* SiMe3(NMe2) adsorbed on bare monoclinic HfO2(-111), coverage 0.76 per nm², intact: r²SCAN+rVV10 shortest bond from adsorbate N to surface Hf 2.51 Å, largest change in Si-N bond length on adsorption 0.080 Å, largest change in C-N bond length on adsorption 0.040 Å, largest change in Si-C bond length on adsorption -0.010 Å